Crystal  Symmetry  Case  Method  Remark  Result
Sr2TeSeO6  Pm  -  DFT (PBEsol)  -  hole mass (harmonic mean over directions) 0.833 m_e
SnGe7Si4  Cm  -0.75% biaxial strain in the (010) plane  GFN1-xTB (tight binding)  doubtful: so small a gap may close between the k-points  computed band gap 0.07 eV
CoMgO2  Cm  -  DFT (PBE)  not the ground state  volume 12.1 Å³/atom
Zn3HgS2Se2  Amm2  (010) plane strained biaxially by +2%, remaining dimensions unchanged  DFT (PBEsol)  -  hole mass (harmonic mean over directions) 0.170 m_e; energy relative to the unstrained cell 6.995 meV/atom; mean in-plane stress, positive in tension 2.793 GPa
Ga2AlP3  Imm2  -  DFT (PBEsol)  -  computed smallest direct gap 1.861 eV
hafnium zirconate (HfZrO4)  Pc  (001) plane strained biaxially by -2.4%, remaining dimensions unchanged  PET-OMAD-S (machine-learned potential)  -  energy relative to the unstrained cell 18.63 meV/atom; mean in-plane stress, positive in tension -11.42 GPa
KSe  P-62m  -  optB88-vdW  -  computed smallest direct gap 1.066 eV
Ga2InB2P5  I-4m2  (001) biaxial strain, ε = +1%  PET-OMAD-S (machine-learned potential)  -  energy relative to the unstrained cell 1.823 meV/atom; mean in-plane stress, positive in tension 1.677 GPa
In2Zr3Sr3N2  P-4m2  -  DFT (PBEsol)  -  volume 21.9 Å³/atom
B2NP  P-6m2  -  DFT-LDA  -  shear modulus (Hill average) 50.16 GPa; Young's modulus (Hill average) 128.0 GPa; elastic constant C11 480.3 GPa; elastic constant C12 222.9 GPa; elastic constant C13 1.22 GPa; elastic constant C33 32.12 GPa
Ti3HfN4  Cmmm  -  DFT (PBEsol)  -  longest distance from Hf to its first shell of neighbours 2.180 Å
HfZrGe2O8  Pmm2  at 4 GPa  PBE+D3(BJ)  -  lattice constant a 3.375 Å; lattice constant b 3.473 Å; lattice constant c 10.65 Å; density 7.221 g/cm³; mean distance to the nearest neighbour 1.946 Å; shortest distance from Ge to its first shell of neighbours 1.894 Å
GeC  Pm  -1% uniaxial strain along [100]  DFT (PBE)  -  lattice constant a 4.966 Å; lattice constant b 2.818 Å; lattice constant c 7.525 Å; density 5.599 g/cm³; mean distance to the nearest neighbour 1.826 Å; shortest distance from Ge to its first shell of neighbours 2.015 Å
SnCdBr6  R3  -  PBE+D3(BJ)  doubtful  hole mass (harmonic mean over directions) 1.352 m_e
BaPd2Bi2  P4/mmm  -  MACE-MPA-0 (machine-learned potential)  doubtful: it relaxed to a cell whose proportions differ from the given one's by over 8%  volume 28.6 Å³/atom
Al3Co  P4/mmm  -  DFT (PBE)  without LO-TO splitting  top optical phonon 307 cm-1